[DFT-r2SCAN] SrNb2V2O11 [Cc, No. 9]: modulus of rigidity (G) = 39 GPa, Young's modulus E = 96 GPa
[r2SCAN+U] TiV2O6 [Amm2, No. 38]: D_calc = 4.50 g/cm^3, energy above the convex hull of competing phases = 13 meV per atom
[r2SCAN+rVV10] KSn2Br5(2 1 1) slab [I4/mcm, No. 140]: surface energy = 0.26 J m-2
[r2SCANh] RhVO4 [P21, No. 4]: enthalpy of formation = -1.87 eV atom⁻¹
[DFT-r2SCAN] Pt2B [P42/mnm, No. 136]: TDDFT reflectance at 58.4 nm = 18.0 %, TDDFT reflectance at 30.4 nm = 3.07 %, absorption length at 58.4 nm (TDDFT) = 5.6 nm, absorption length at 30.4 nm (TDDFT) = 9.9 nm
[DFT-r2SCAN] Cs4NiPdSbP3 [Imm2, No. 44]: D_calc = 4.50 g/cm^3, energy above the convex hull of competing phases = 31 meV per atom, cohesive energy (E_coh) = 3.02 eV atom⁻¹
[HSE06+D3] CrS2 [P63/mmc], no spin: calculated minimum vertical gap between the valence and conduction bands = 1.48 eV, D_calc = 4.33 g/cm^3
[DFT-PBEsol] ScZrMo2C4 [P-3m1]: total magnetic moment per atom = 0.00 μ_B/atom
[DFT-r2SCAN] SrBi6S4 [R-3m, No. 166]: enthalpy of formation = -0.60 eV atom⁻¹
[r2SCAN+rVV10] TlMn3AuTe4 [Ima2, No. 46]: enthalpy of formation = -0.42 eV atom⁻¹
[r2SCAN+rVV10] Rb4Sr28Sn11Bi28 [P23, No. 195]: enthalpy of formation = -0.77 eV atom⁻¹
[DFT-HSE06] OsB4 [I41/acd, No. 142]: total magnetic moment per atom = 0.00 μ_B/atom
[r2SCAN+DMFT at 600 K with a fixed double counting] FeSi [Pm-3m], double counting: fixed, bands: r2scan, kelvin: 600: resistivity change with the assumed scattering rate scaled by 0.1 = 87 %
[r2SCANh] BaOsIrB2 [I-4m2, No. 119]: enthalpy of formation = -0.48 eV atom⁻¹
[DFT-r2SCAN] MgSiN2 [Pmc21, No. 26]: high-frequency dielectric constant = 4.12, min. optical phonon freq. (Γ point) = 208 1/cm, highest zone-centre phonon wavenumber with the longitudinal-optical (LO) correction = 1048 1/cm
[DFT-r2SCAN] Mg4PdPt [I422, No. 97]: incompressibility = 72 GPa
[DFT-r2SCAN] BaLa4Si3O13 [P-3], (0001) surface (remark: may be polar): surface energy = 1.41 J m-2
[Meep, on r2SCAN with the gap of HSE06] Mg2TeI2 [R3m]: wire-grid polarizer extinction ratio at 193 nm = 30.7 dB, wire-grid transmission for the passed polarisation at 193 nm = 26 %
[Boltzmann equation in r2SCAN+rVV10] Cs5SnAs2P [P21/c]: off-diagonal fraction κOD/κL at room temperature (BTE, r2SCAN) = 39.99 %, κL anisotropy (max/min) at room temperature from the r²SCAN phonon BTE = 1.09, minimum over directions of the lattice thermal conductivity κl at room temperature from r2SCAN Boltzmann transport = 0.32 W/m·K, mean phonon Γ/ω at room temperature (r2SCAN BTE) = 4.64 %, direction-averaged lattice thermal conductivity κL at room temperature from dispersion-corrected r2SCAN = 0.33 W/m·K
[HSE06 with spin-orbit coupling where it matters, at 300 K] Cs2KSb [F-43m, No. 216]: density of states effective mass of holes calculated with the HSE06 hybrid functional = 2.69 m₀
[DFT-r2SCAN] Hf3V4N8(20-23) slab [P63/mmc, No. 194]: surface energy = 2.04 J m-2
[DFT-r2SCAN] GeTe [P213, No. 198]: total magnetic moment per atom = 0.00 μ_B/atom
[DFT-r2SCAN] Li2UON2 [P4/mmm]: volume = 13.3 Å3/atom
[DFT-r2SCAN] Au2In3(01-11) slab [P-3m1, No. 164]: work function φ = 4.17 eV